Computed values

Formula, Symmetry, Case, Method, Remark, Result
As1 Ga1, -, "gallium vacancy adjacent to oxygen replacing arsenic (V_Ga–O_As), charge 0, spin 1, about Cs symmetry, nucleus: As with 4 Ga at 2.45 to 2.47 Å, 4.09 Å from the atom with the most spin, mean of 2 alike", DFT-HSE06, the isotropic part lacks core polarization; in a test radical the isotropic part was over 25% off the all-electron value, "smallest-magnitude principal value of the ⁷⁵As hyperfine tensor 0.05 MHz; arsenic-75 hyperfine tensor eigenvalue with the middle absolute value 0.31 MHz; principal HFCC A(⁷⁵As), greatest in magnitude 21.6 MHz"
Cu(111) with adsorbed C2, -, -, rev-vdW-DF2, -, "shortest C-Cu distance (adsorbate C, surface Cu) 1.93 angstrom; adsorbate C–C bond length 1.30 angstrom"
Ge-Si bond oxidation in an aqueous medium with Cl2 as the oxidizing agent (SiGe represented by a GeH2(SiH3)-SiH3 cluster), -, "3 further explicit waters, etchant at 1 mol/L, one-step oxidation", ωB97M-V/SMD//B3LYP-D4, this method missed its lab check, "relative electronic energy of the pre-reactive complex (separated reactants set to zero) -24.2 kJ mol⁻¹; electronic energy of the transition state relative to the separated reactants (Ge-Cl forms, Si-Cl forms, Ge-Si breaks and Cl-Cl breaks) 46.2 kJ/mol; electronic energy of the post-reaction complex with respect to the separated reactants -395.9 kJ mol⁻¹"
amorphous InGaZnO_x (In/Ga/Zn molar ratio 5/1/3), -, "In atom (bonded to 5 O; 3.34 Å from the defect) at an O vacancy (charge +2; the missing O was bonded to 3 In and 1 Zn; nearest metals Zn at 2.1 Å, In at 2.5 Å, In at 2.8 Å, In at 2.9 Å and Zn at 3.2 Å)", HSE06 on r2SCAN geometries, "such values missed their lab check, which had only other elements; a learned potential made the glass; includes a lasting rearrangement of the glass", indium-115 quadrupolar coupling C_Q 56 MHz
amorphous InGaZnO4 with a low mass density of 5.24 g cm⁻³, -, "H atom (of a hydroxyl; nearest O at 0.970 and 2.48 Å; its O has Zn at 1.97 Å (which has 4 O), Zn at 2.17 Å (4 O), In at 2.20 Å (5 O)) at interstitial H (charge +1; as a hydroxyl; nearest metals Zn at 2.4 Å, In at 2.6 Å, Zn at 2.6 Å, Zn at 2.8 Å and In at 2.9 Å)", HSE06 on r2SCAN geometries, "such values missed their lab check, which had only other elements; a learned potential made the glass", NQCC C_Q for ²H 0.290 MHz; asymmetry parameter of the nuclear quadrupole interaction 0.04
Ge–Si bond cleavage in GeH(GeH3)2-SiH3 (a cluster model of SiGe) by HF in aqueous solution, -, "3 further explicit waters, etchant at 1 mol/L, direct path with no adduct", r2SCAN-D4/SMD//B3LYP-D4, this method missed its lab check; ωB97M-V's barriers for Ge and SiGe are far above those from measured etch rates, "maximum Gibbs energy rise from the reactants or any minimum to a later transition state at 25 °C 189.0 kJ mol⁻¹; log10 k (Eyring, per bond, k in s⁻¹, 25 °C, 1 M etchant) -20.3"
self-trapped-hole peroxide center with net charge +2 in amorphous Ga-Zn mixed oxide ([Ga]:[Zn] = 2:1), -, "on atoms within a few Å of an O site at the top of the valence band, originally bonded to Ga at 1.86 Å, Zn at 1.88 Å, Zn at 2.00 Å", DFT-r2SCAN, "a learned potential made the glass; not checked against measurements, and a related check on crystals missed; a single hole may be bound too weakly; one site in one model; includes a lasting rearrangement of the glass; a lower form of another sort isn't counted; the holes would rather be in the valence band", effective two-electron correlation energy (U_eff) 0.40 eV
"NH2/NH-terminated amorphous Si3N4 (4.3 NH2/nm², 4.3 NH/nm²)", -, "reaction N-H* + SiH3Me → N-SiH2Me* + H2 (SiH3Me = methylsilane), 1.16 nm² cell, gas at 10 Pa", transition-state theory on optB88-vdW//r2SCAN+rVV10, r2SCAN+rVV10 missed its lab check on sticking probabilities; its edge-sharing tetrahedra may be unusually reactive; one patch of a glass that a learned potential made; the slab has a lower form, "log10(net TOF / s⁻¹) at 150 °C, without competing reactions -12.4; log10(net TOF / s⁻¹) at 250 °C, without competing reactions -10.2; log10(net TOF / s⁻¹) at 350 °C, without competing reactions -8.7; log10(net TOF / s⁻¹) at 450 °C, without competing reactions -7.6"
[Pb(C6H4N3)(H2O)4]⁺ cation in water, -, "square pyramidal, singlet, ligand bound by 1 ring N; ligand, in any protonation state: benzotriazole", ωB97M-V/SMD//B3LYP-D4 with 12 explicit outer waters, a structure keeps a stray imaginary mode, total IAO charge on the outer water molecules 0.11 e
bare Ir(111) surface, -, "O atom (in MoO2; bonded to Mo) of the adsorbed product of the step MoO2Cl* → MoO2* + Cl* (earlier: MoO2Cl2 dissociates at its bond to Cl), coverage 0.98 per nm²", r2SCAN ΔSCF on r2SCAN+rVV10 geometries, "its lab check passed, but had no case like this; the product may have lower forms", O 1s XPS peak position on a Fermi-referenced binding-energy scale calibrated with one measured line 529.02 eV
the reaction NiO(dmap)* → NiO* + dmap* on Ni(111), -, dmap: 1-dimethylamino-2-propoxide, optB88-vdW//rev-vdW-DF2, this method puts whole depositions too far uphill, "surface reaction energy ΔE, each adsorbate in its own cell 0.66 eV"
O-doped asymmetric Σ75 (3 -4 0)/(2 -11 10) grain boundary (52.2°) in CsCl-type RuAl, -, "lowest arrangement found, 3.0 solute atoms per nm²", DFT-r2SCAN, -, nearest-neighbour O–Al spacing (minimum) 1.78 angstrom; ⟨q_Bader⟩ of solute O -1.60 e; mean Voronoi volume V_Vor per O impurity atom 10.8 Å^3
"SiHI2_ad → SiHI_ad + I_ad on PtSi (011) (Si-terminated, axes b < a < c)", -, -, harmonic transition-state theory on RPBE//rev-vdW-DF2, the saddle has no imaginary mode on a rigid slab, "log10(k_f/s⁻¹) at 200 °C 6.5; log10(k_f/s⁻¹) at 300 °C 7.5; log10(k_f/s⁻¹) at 400 °C 8.2; lg(k_rev/s⁻¹) at 300 °C, site-normalised, unit coverages 5.5"
"free-standing h-BN monolayer with one hexagonal ring removed and its 6 rim atoms each terminated with one H, plus one V adatom", -, at the transition state for passing through, r2SCAN+rVV10, -, deformation energy of the sheet 1.02 eV
rutile-phase TiO2 with 3 substitutional Zr on the Ti sublattice per 8-formula-unit supercell, -, "one quasi-random cell, stress-free, space group Cm, the ideal rutile cell's axes a ≤ b", DFT-PBEsol, not checked against measurements; undoped rutile TiO2 comes out much too soft; includes local shifts around the defects, average polar shift of Ti in the a direction 0.007 angstrom; mean polar off-centring of titanium along the b axis 0.105 angstrom; mean Ti polar displacement ⟨u_c⟩ 0.000 angstrom
Ru(0001) slab with an ordered (2×2) overlayer of O adatoms in threefold hcp positions (¼ monolayer), -, "C atom (in C4H12N2Si; bonded to 3 H and N; C-N 1.48 Å; one of 2 alike) of reacted SiH2(NMe2)2 (split into C4H12N2Si (on O and Ru) and 2 × H (on Ru)), coverage 0.99 per nm²", PBEsol ΔSCF on r2SCAN+rVV10 geometries, "its lab check passed, but had no case like this; other products may be lower", C 1s XPS peak position on a Fermi-referenced binding-energy scale calibrated with one measured line 285.07 eV
"H/Si0.5Ge0.5(100)-(2×1) with two H per dimer, one on each atom", -, "C atom (in C5H13AlO; bonded to 3 H and Al; one of 2 alike) of reacted AlMe2(OiPr) (inserted into a surface Ge-Si bond), coverage 0.82 per nm²", HSE06 ΔSCF on r2SCAN+rVV10 geometries, not checked against measurements; one random arrangement of the alloy; other products may be lower, ΔBE(C 1s) vs. C bonded to 3 H and Al in AlMe2(OiPr)(g) -1.61 eV
amorphous In-Ga-Zn oxide (In:Ga:Zn = 3:1:2), -, "O atom (of a hydroxyl; neighbours Zn at 1.94 Å (which has 4 O), In at 2.13 Å (6 O), In at 2.31 Å (5 O); H at 1.046 Å; 1.05 Å from the defect) at interstitial H (charge +1; as a hydroxyl; nearest metals Zn at 2.3 Å, Zn at 2.4 Å, In at 2.6 Å, In at 2.6 Å and In at 2.8 Å)", DFT-r2SCAN, such values missed their lab check; a learned potential made the glass, ¹⁷O quadrupole coupling constant (C_Q) -2.44 MHz; asymmetry parameter of the nuclear quadrupole interaction 0.62
SnF4(001), -, "reaction Sn* + 4 F* + 3 Hacac(g) → Sn vacancy + SnF(acac)3(g) + 3 HF(g) at a top Sn atom (originally bonded to 6 F), 1.65 nm² cell", ωB97M-V//r2SCAN+rVV10, r2SCAN+rVV10 missed its lab check on which materials etch, total reaction energy per atom removed 3.85 eV
Cl1 Na1, Fm-3m, "cleavage fracture on (210) planes, cut between atomic planes 1.25 Å apart, with Na and Cl outermost on both sides", DFT-r2SCAN, on a k-mesh that may miss the band edges, theoretical band gap at a rigid opening of 0.15 Å 5.96 eV; theoretical band gap at a rigid opening of 0.3 Å 5.89 eV; theoretical band gap at a rigid opening of 0.45 Å 5.82 eV; theoretical band gap at a rigid opening of 0.56 Å 5.76 eV; theoretical band gap at a rigid opening of 0.6 Å 5.74 eV; theoretical band gap at a rigid opening of 0.8 Å 5.65 eV
SiMe3F adsorbed on a free monolayer of MoS2, -, "coverage 0.72 per nm², intact", r2SCAN+rVV10, -, net Bader charge of the adsorbate -0.01 e; vacuum level shift ΔE_vac due to adsorption -0.35 eV
short-circuited Al(111)/wurtzite Al0.67Sc0.33N(0001)/Al(111) capacitor, -, "8 cation planes thick, ordered alloy with zigzag chains of the rarer cation, fcc Al strained to fit the film, abrupt single-domain model, with 1/3 O added for each outermost cation at its top interface, polarized toward the top interface", r2SCAN+rVV10, not checked against measurements; an electrode reconstructed, P_z(film center)/P_z(bulk) 100 %
the reaction CH3CH2CH3* → CH3CH2CH2* + H* on Mo(111), -, -, optB88-vdW//rev-vdW-DF2, not checked against measurements, "surface reaction energy ΔE, each adsorbate in its own cell -0.29 eV"
gas-phase dissociation SnMe2F → SnMe2 + F, -, -, ωB97M-V//ωB97X-D3(BJ), not checked against measurements, BDE(0 K) 4.03 eV